Simulation summary

[DFT-r2SCAN] non-crystalline InGaZnO4 formed by cooling at 270 kelvin per picosecond, O atom (bonded to 2 Ga and 1 Zn; 2.48 Å from the defect) at interstitial H (charge -1; as H on metal; nearest metals Ga at 1.7 Å, In at 2.3 Å, Ga at 2.5 Å, Ga at 2.6 Å and Zn at 3.1 Å) (remark: not checked against measurements; a learned potential made the glass; usually not the lowest form at this charge; without the cell's charged background, about 0.2 eV higher per unit of positive charge; with the core hole its sign may differ): initial-state O 1s core-level binding energy shift relative to the O average in the defect-free film = 0.03 eV, O 1s BE shift (initial state only, same atom, defective minus pristine) = -0.45 eV